When RuNiGe2 (space group P4/mmm) is calculated with PBEsol, the D(E) averaged from about 0.2 eV below to about 0.2 eV above E<sub>F</sub> is 0.498 states/eV per atom and the mean carrier speed at the Fermi energy is 4.296 10⁵ m/s.
When calcium vanadium silicide (CaVSi) (space group P4/nmm, #129) (constrained to the CaMnSi lattice) is calculated with PBEsol, the D(E) averaged from about 0.2 eV below to about 0.2 eV above E<sub>F</sub> is 0.713 states/eV per atom.
We ran PBE+D3(BJ) on Ga<sub>2</sub>InN<sub>2</sub>As (space group P3m1, #156) (-3% isotropic strain within the (11-20) plane) and found that its D(E) averaged from about 0.2 eV below to about 0.2 eV above E<sub>F</sub> is 0.106 states/eV per atom.
We ran WC on nickel gallium silicide (Ni<sub>6</sub>GaSi) (space group P4/mmm, #123) (+2% [110] uniaxial strain, lateral dimensions fixed) and found that its D(E) averaged from about 0.2 eV below to about 0.2 eV above E<sub>F</sub> is 0.937 states/eV per atom.
We ran PBE on a sheet of NbWS4 (+4% biaxial strain in its plane) and found that its D(E) averaged from about 0.2 eV below to about 0.2 eV above E<sub>F</sub> is 0.398 states/eV per atom, its strain energy per atom is 43.41 meV/atom and its mean in-plane stress (σ<sub>xx</sub> + σ<sub>yy</sub>)/2 (negative in compression) is 5.329 N/m.
We ran PBEsol on GeSn<sub>7</sub> (space group P-43m, #215) (+1.6% [110] uniaxial strain, lateral dimensions fixed) and found that its D(E) averaged from about 0.2 eV below to about 0.2 eV above E<sub>F</sub> is 0.083 states/eV per atom, its strain energy per atom is 1.591 meV/atom and its σ (uniaxial, tension positive) is 1.177 GPa.
When AlInNSb (space group R3m, #160) (-0.75% [1-100] uniaxial strain) is calculated with PBEsol, the D(E) averaged from about 0.2 eV below to about 0.2 eV above E<sub>F</sub> is 0.247 states/eV per atom.
When intermetallic FeGa<sub>2</sub> (space group P4/mmm, #123) (constrained to the FeSi<sub>2</sub> lattice) is calculated with r2SCAN, the D(E) averaged from about 0.2 eV below to about 0.2 eV above E<sub>F</sub> is 0.488 states/eV per atom, the mean carrier speed at the Fermi energy is 4.566 10⁵ m/s, the spin polarization near the Fermi level is -39.51 % and the maximum atom-resolved spin moment is 0.919 Bohr magnetons.
We ran PBE on ZnGeAs<sub>2</sub> (space group R3m, #160) and found that its D(E) averaged from about 0.2 eV below to about 0.2 eV above E<sub>F</sub> is 0.175 states/eV per atom, its mean carrier speed at the Fermi energy is 4.433 10⁵ m/s and its relative energy E<sub>rel</sub> (reference: I-42d structure) is 57.81 meV/atom.
When Y2CuO4 (space group I4/mmm) (at 8 GPa) is calculated with LDA (remark: doubtful), the D(E) averaged from about 0.2 eV below to about 0.2 eV above E<sub>F</sub> is 0.096 states/eV per atom.
When TaSnTe4 (space group P-6m2) (+3% shear strain between [11-20] and [0001]) is calculated with rev-vdW-DF2, the D(E) averaged from about 0.2 eV below to about 0.2 eV above E<sub>F</sub> is 0.837 states/eV per atom, the strain energy per atom is 0.152 meV/atom and the shear stress component is 0.060 GPa.
We ran PBE on titanium cobalt nickel silicide (TiCoNiSi<sub>6</sub>) (space group P3m1, #156) (+2% [1-100] uniaxial strain, lateral dimensions fixed) (remark: doubtful: the average over energy may be far from the value at the Fermi level itself, and can even change the other way) and found that its D(E) averaged from about 0.2 eV below to about 0.2 eV above E<sub>F</sub> is 0.263 states/eV per atom.
When Ni<sub>3</sub>GeO<sub>4</sub> (space group Cm, #8) (-2% [001] uniaxial strain) is calculated with rev-vdW-DF2, the D(E) averaged from about 0.2 eV below to about 0.2 eV above E<sub>F</sub> is 0.449 states/eV per atom, the spin polarization near the Fermi level is -27.58 %, the maximum atom-resolved spin moment is 1.423 Bohr magnetons, the strain energy per atom is 1.813 meV/atom and the σ (uniaxial, tension positive) is -2.805 GPa.
When Cu<sub>2</sub>AsCl (space group P3m1, #156) is calculated with PBE, the D(E) averaged from about 0.2 eV below to about 0.2 eV above E<sub>F</sub> is 0.386 states/eV per atom and the mean carrier speed at the Fermi energy is 4.794 10⁵ m/s.
We ran AM05 on Si<sub>2</sub>CGe (space group Cm, #8) (-2.4% isotropic strain within the (010) plane) and found that its D(E) averaged from about 0.2 eV below to about 0.2 eV above E<sub>F</sub> is 0.112 states/eV per atom.
We ran TPSS on CdSnSe2 (space group P4mm) (on the lattice of CdSnS2) and found that its D(E) averaged from about 0.2 eV below to about 0.2 eV above E<sub>F</sub> is 0.310 states/eV per atom.
When β-SrSi<sub>2</sub> (+2.4% [001] uniaxial strain) is calculated with PBEsol, the D(E) averaged from about 0.2 eV below to about 0.2 eV above E<sub>F</sub> is 0.288 states/eV per atom, the strain energy per atom is 5.063 meV/atom and the σ (uniaxial, tension positive) is 3.126 GPa.
We ran RPBE on MnFePt2 (space group I-4m2) (-1% uniaxial strain along [001]) and found that its D(E) averaged from about 0.2 eV below to about 0.2 eV above E<sub>F</sub> is 0.645 states/eV per atom, its mean carrier speed at the Fermi energy is 3.387 10⁵ m/s, its spin polarization near the Fermi level is 51.69 % and its maximum atom-resolved spin moment is 3.552 Bohr magnetons.
We ran LDA on TaMoS<sub>2</sub>Se<sub>2</sub> (space group P3m1, #156) and found that its D(E) averaged from about 0.2 eV below to about 0.2 eV above E<sub>F</sub> is 0.436 states/eV per atom.
We ran PBE on PbTa<sub>2</sub>SiGe<sub>4</sub> (space group P-42m, #111) (+1% isotropic strain within the (001) plane) and found that its D(E) averaged from about 0.2 eV below to about 0.2 eV above E<sub>F</sub> is 0.682 states/eV per atom, its strain energy per atom is 0.682 meV/atom and its mean in-plane stress σ<sub>∥</sub> (positive = tensile) is 0.399 GPa.
When Hf2Au (space group I4/mmm) (+3% biaxial strain in the (001) plane) is calculated with revPBE, the D(E) averaged from about 0.2 eV below to about 0.2 eV above E<sub>F</sub> is 0.471 states/eV per atom, the mean carrier speed at the Fermi energy is 3.951 10⁵ m/s, the strain energy per atom is 17.57 meV/atom and the mean in-plane stress σ<sub>∥</sub> (positive = tensile) is 4.356 GPa.
When zirconium vanadium molybdenum silicide (ZrVMoSi6) (space group P2) (+1.6% (001) biaxial strain) is calculated with PBEsol, the D(E) averaged from about 0.2 eV below to about 0.2 eV above E<sub>F</sub> is 0.383 states/eV per atom, the strain energy per atom is 9.150 meV/atom and the mean in-plane stress σ<sub>∥</sub> (positive = tensile) is 6.322 GPa.
When scandium nickel carbide (Sc<sub>3</sub>NiC<sub>4</sub>) (space group Immm, #71) is calculated with PBEsol, the D(E) averaged from about 0.2 eV below to about 0.2 eV above E<sub>F</sub> is 0.275 states/eV per atom.
We ran PBEsol on PbTi<sub>2</sub>CN<sub>2</sub> (space group P3m1, #156) (constrained to the Ti<sub>2</sub>SnCN<sub>2</sub> lattice) (remark: doubtful) and found that its D(E) averaged from about 0.2 eV below to about 0.2 eV above E<sub>F</sub> is 0.126 states/eV per atom.